Computed values

Q: What does DFT-r2SCAN give for Ti2In2O7 (C2/m)?
A: The ρ_calc is 4.82 g cm⁻³, the decomposition energy (negative if stable) is 33 meV atom⁻¹ and the cohesion energy is 5.72 eV/atom.

Q: What does DFT-r2SCAN give for ordered Hf0.875Ti0.125O2 (P1)?
A: The ρ_calc is 9.78 g cm⁻³, the decomposition energy (negative if stable) is 38 meV atom⁻¹ and the cohesion energy is 7.65 eV/atom.

Task: estimate the DFT-r2SCAN result for Ho2C2Te (C2/m).
Answer: ρ_calc 8.21 g cm⁻³, decomposition energy (negative if stable) -31 meV atom⁻¹ and DOS at E_F 0.33 per eV per atom

Q: What does DFT-r2SCAN give for IrCa3O6 (P21/c)?
A: The ρ_calc is 5.31 g cm⁻³, the decomposition energy (negative if stable) is -46 meV atom⁻¹ and the cohesion energy is 5.39 eV/atom.

Q: What does DFT-r2SCAN give for Pd2PbO4 (I41/a)?
A: The ρ_calc is 9.40 g cm⁻³, the decomposition energy (negative if stable) is 1 meV atom⁻¹, the cohesion energy is 4.00 eV/atom and the DOS at E_F is 0.45 per eV per atom.

Q: What does DFT-r2SCAN give for Cu2Nb (P6/mmm)?
A: The ρ_calc is 9.02 g cm⁻³, the decomposition energy (negative if stable) is -19 meV atom⁻¹, the cohesion energy is 4.75 eV/atom and the DOS at E_F is 0.25 per eV per atom.

Task: estimate the DFT-r2SCAN result for RhAl5 (I4/mcm).
Answer: ρ_calc 4.01 g cm⁻³, decomposition energy (negative if stable) 13 meV atom⁻¹, cohesion energy 4.37 eV/atom and DOS at E_F 0.29 per eV per atom

Task: estimate the DFT-PBEsol result for Sn2CuCoSc2 (P3m1).
Answer: ρ_calc 6.97 g cm⁻³, decomposition energy (negative if stable) 36 meV atom⁻¹ and DOS at E_F 0.57 per eV per atom

Q: What does DFT-r2SCAN give for Zn2SiTe4 (Pnma)?
A: The ρ_calc is 5.14 g cm⁻³, the decomposition energy (negative if stable) is 63 meV atom⁻¹ and the cohesion energy is 2.69 eV/atom.

Q: What does DFT-r2SCAN give for GaTa3O9 (Pmma)?
A: The ρ_calc is 7.99 g cm⁻³, the decomposition energy (negative if stable) is 99 meV atom⁻¹ and the cohesion energy is 6.83 eV/atom.

Q: What does vdW-DF-cx give for I-copper tungsten sulfide?
A: The ρ_calc is 5.02 g cm⁻³ and the decomposition energy (negative if stable) is 78 meV atom⁻¹.

Q: What does r2SCAN+rVV10 give for MgCd (Pmma)?
A: The ρ_calc is 5.52 g cm⁻³, the decomposition energy (negative if stable) is -20 meV atom⁻¹, the cohesion energy is 1.67 eV/atom and the DOS at E_F is 0.26 per eV per atom.